First-principles data

When NaIF [I4/mmm, No. 139] is calculated with HSE, the calculated energy gap is 1.21 eV.
When CsTlInNbTe4 [I222] is calculated with PBEsol+DMFT, the calculated energy gap is 1.14 eV.
When NaAlSe₂ [P3̄m1, No. 164] is calculated with HSE, the calculated energy gap is 2.73 eV.
When Cd3HgZn2Te6 [P3m1] is calculated with HISS+SOC, the calculated energy gap is 1.11 eV.
When zinc monosulfide [P3m1, No. 156] is calculated with GW (G0W0@r²SCAN), the calculated energy gap is 3.66 eV. Experimentally, ZnS (phase not stated) has a band gap of 3.6 eV (bulk).
When rock-salt ZnO [Fm-3m] (+1.5% uniaxial strain along [001]) is calculated with GGA-PBEsol, the calculated energy gap is 0.74 eV. Experiment gives unstrained ZnO (P63mc) a band gap of 3.44 eV (0 K, direct).
When Cs₂PbGeBr₆ [R3̄, No. 148] (under 3 GPa pressure) is calculated with DD-PBE0, the calculated energy gap is 1.64 eV.
We ran HSE on ordered In₀.₂Al₀.₈As₀.₂Sb₀.₈ [R3m, No. 160] (fixed GaAl₄AsSb₄ cell) and found that its calculated energy gap is 1.28 eV.
We ran M08-SO on ordered In₀.₂Ga₀.₄Al₀.₄As [I4̄m2, No. 119] and found that its calculated energy gap is 2.98 eV.
When KCo₂P₂ [I4/mmm, No. 139] is calculated with HSE, the calculated energy gap is 0.00 eV.
We ran GGA-PBEsol on dizirconium carbide [P3̄1m, No. 162] and found that its calculated energy gap is 0.00 eV.
We ran PBEsol+DMFT on MnRh [Pm-3m] (+2.4% biaxial strain in the (110) plane) and found that its calculated energy gap is 0.00 eV.
When KZn₂AlO₄ [I4̄2m, No. 121] is calculated with GGA-PBEsol, the calculated energy gap is 1.87 eV.
When W₂MoRu [Fm3̄m, No. 225] (fixed Nb₂MoRu cell) is calculated with r²SCAN, the calculated energy gap is 0.00 eV.
When In₃Al₃PN₅ [P3m1, No. 156] is calculated with HSE, the calculated energy gap is 0.00 eV.
We ran LDA on SrIr₂In₂ [I4/mmm, No. 139] and found that its calculated energy gap is 0.00 eV.
When AsSeI [P3m1, No. 156] is calculated with HSE06+D3(BJ), the calculated energy gap is 1.67 eV.
We ran r²SCAN on yttrium monoaluminate [R3̄, No. 148] and found that its calculated energy gap is 5.36 eV.
When CoZn₅ [R32, No. 155] is calculated with HSE, the calculated energy gap is 0.00 eV.
We ran GGA-PBEsol on BeZn₄S₄Te [R3m, No. 160] and found that its calculated energy gap is 0.23 eV.
We ran M08-SO on 3C-aluminium nitride (shear strain of +1.2% between the [001] and [110] directions) and found that its calculated energy gap is 7.16 eV. When unstrained AlN (zincblende, F-43m) is measured, the band gap is 5.34 eV.
We ran HSE on CdSnPAs [I212121] (+2% biaxial strain in the (100) plane) and found that its calculated energy gap is 0.56 eV.
When ordered ZnS₀.₆₂₅Te₀.₃₇₅ [P3m1, No. 156] is calculated with M06-HF, the calculated energy gap is 6.34 eV.
We ran HSE on dilanthanum trisulfide [C2/m, No. 12] and found that its calculated energy gap is 3.00 eV. Experiment gives La2S3 (phase not stated) a band gap of 2.91 eV.
When silicon(IV) oxide [C222₁, No. 20] (uniaxial strain ε = +1.5% along [001]) is calculated with BLYP, the calculated energy gap is 5.70 eV. Experimentally, unstrained SiO2 (quartz, P3121) has a band gap of 9.0 eV (approximate).
When orthorhombic silicon(IV) sulfide is calculated with HSE06+D3, the calculated energy gap is 4.04 eV.
When FeAuNi [I4mm, No. 107] is calculated with LDA (VWN), the calculated energy gap is 0.00 eV.
We ran DSH on KNaS [P4/nmm] and found that its calculated energy gap is 4.82 eV.
When Ag₂CdGeSe₂Te₂ [C2, No. 5] (uniaxial strain ε = +0.5% along [010]) is calculated with HSE, the calculated energy gap is 0.73 eV.
We ran M06-2X on ordered AlP₀.₅As₀.₂₅Sb₀.₂₅ [Amm2, No. 38] (-0.75% equibiaxial strain in (001)) and found that its calculated energy gap is 3.18 eV.
When triiron silicide [Fm3̄m, No. 225] (uniaxial strain ε = -3.6% along [110]) is calculated with r²SCAN, the calculated energy gap is 0.00 eV. When unstrained Fe3Si (Fm-3m) is measured, the band gap is 0 eV (metallic, no gap).
When FrLi₃S₂ [P3̄m1, No. 164] (+1% equibiaxial strain in (101̄0)) is calculated with HSE, the calculated energy gap is 3.48 eV.